Computed values

We ran r²SCAN on Al<sub>4</sub>NPSbAs (space group I-4, tetragonal) and found that its directionally averaged hole effective mass (harmonic mean) is 0.819 m_0. We ran r²SCAN+D3(BJ) on Li<sub>2</sub>CdSiSeSTe<sub>2</sub> (space group Cm, monoclinic) (remark: doubtful) and found that its directionally averaged hole effective mass (harmonic mean) is 0.661 m_0. When Sr<sub>2</sub>BiSbO<sub>6</sub> (space group R-3, rhombohedral) is calculated with vdW-DF (remark: doubtful), the directionally averaged hole effective mass (harmonic mean) is 1.880 m_0. When InGa<sub>2</sub>BAs<sub>4</sub> (space group Pmm2, orthorhombic) is calculated with r²SCAN, the directionally averaged hole effective mass (harmonic mean) is 0.107 m_0. When ZnMn<sub>2</sub>SnO<sub>6</sub> (space group R3, rhombohedral) is calculated with HSE, the directionally averaged hole effective mass (harmonic mean) is 1.269 m_0 and the largest on-site spin moment is 4.317 μ_B. When BaNbSbO<sub>6</sub> (space group Cm, monoclinic) is calculated with DFT-LDA (remark: doubtful), the directionally averaged hole effective mass (harmonic mean) is 3.058 m_0. When LiSb<sub>3</sub>O<sub>4</sub>I<sub>2</sub> (space group Amm2, orthorhombic) is calculated with r²SCAN (remark: doubtful: two programs disagree under PBEsol), the directionally averaged hole effective mass (harmonic mean) is 0.667 m_0. We ran r²SCAN+D4 on Li2RbPSe2S2 (space group Fmm2) and found that its directionally averaged hole effective mass (harmonic mean) is 1.505 m_0, its highest phonon frequency at q = 0 for the cell used in the calculation is 544.0 cm⁻¹ and its enthalpy of mixing ΔH<sub>mix</sub> from the I-42m end members Li<sub>2</sub>RbPS<sub>4</sub> and Li<sub>2</sub>RbPSe<sub>4</sub> is 4.027 meV per atom. We ran GGA-PBEsol on HgMg<sub>3</sub>S<sub>3</sub>Se (space group R3m, rhombohedral) and found that its directionally averaged hole effective mass (harmonic mean) is 0.380 m_0, its Hill-averaged shear modulus G<sub>H</sub> is 16.54 GPa, its E<sub>VRH</sub> is 45.12 GPa, its elastic stiffness coefficient c<sub>11</sub> is 83.98 GPa and its elastic stiffness coefficient c<sub>12</sub> is 45.28 GPa. We ran r²SCAN on RbZnInBr<sub>6</sub> (space group P312, trigonal) and found that its directionally averaged hole effective mass (harmonic mean) is 1.506 m_0. When Au2Al2Se3Te (space group C2) is calculated with OFR2 (remark: doubtful), the directionally averaged hole effective mass (harmonic mean) is 0.648 m_0. We ran GGA-PBEsol on Ga2Al2BN5 (space group R3m) and found that its directionally averaged hole effective mass (harmonic mean) is 0.634 m_0.